* BaTe, (110) surface slab, thickness: approx. 10 Å: LDA valence band maximum below the vacuum level 4.23 eV
* Ca2SrPBi, (110) surface slab, thickness: approx. 9 Å, indexing: ordered cell: revPBE+D3(BJ) electron affinity 3.28 eV
* Cd2NF (R-3m): LDA E_form -0.77 eV atom⁻¹
* TiMo3S4Se4 (Pmm2), neutral Mo on the Se site (MoSe) (next to 2 Mo and 1 Ti), cell size N_atoms = 24: rev-vdW-DF2 density of states N(E) averaged over approximately EF ± 0.4 eV 0.309 states/eV per atom
* hcp Pb (P63/mmc), (0001) surface, 17.5 Å film: optB88-vdW specific surface energy 0.42 J m⁻²; vs observed: Pb (Fm-3m): mean surface energy = 0.56 J/m² (generally measured just below the melting point)
* BaCa2PbO (P4/mmm), neutral missing Pb atom (VPb), 30 atoms per supercell, pure elements as reference: revPBE+D3(BJ) defect formation enthalpy ΔHf 2.72 eV
* TiVO4 (Cmmm), (1 0 0) slab, 9.7 Å slab: PBE workfunction 5.87 eV
* ScNbSi2 (Pmc2_1), (0 1 0) slab, 15.6 Å slab: MACE-MPA-0 (machine-learned potential) specific surface energy 1.89 J m⁻²
* Mg2BrCl3 (C2/m): PBE+D3(BJ) a-axis lattice constant 12.09 Å, lattice parameter b 7.340 Å, unit-cell parameter c 8.645 Å, crystal density 2.768 g/cc, mean distance to the closest neighbouring atom 2.533 Å, β angle of the conventional unit cell 132.7 °
* Si3Ge2Sn (P3m1), neutral missing Ge atom (VGe) (site 1 of 2), cell size N_atoms = 24: PBEsol (remark: doubtful) net μ_spin per cell 0.445 μB, largest local spin magnetic moment μ_spin 0.073 μB
* NbCo6Ge6 (P6/mmm), (10-11) slab, 11.2 Å slab: PBE density of states N(E) averaged over approximately EF ± 0.2 eV 0.719 states/eV per atom
* Si2CGe (P6_3mc): LAK density of states N(E) averaged over approximately EF ± 0.4 eV 0.189 states/eV per atom
* CuGaW2O8 (P2), F incorporated on the O sublattice (FO) (site 4 of 4), 1 out of 16: HSE06 computed HOMO-LUMO gap 1.244 eV, net μ_spin per cell 1 μB, largest local spin magnetic moment μ_spin 0.376 μB
* CsRbGeF6 (F-43m): PBE+D3(BJ) polycrystalline shear wave velocity 1.346 km/s, Debye temperature derived from elastic moduli 166.6 K
* ScSb3Te6 (Cm): HSEsol computed max. energy gap near EF 0.578 eV, computed HOMO-LUMO gap 0.578 eV
* IrSbTe (Pca2_1): PET-OMat-S (machine-learned potential) cell volume per atom 22.6 Å3/atom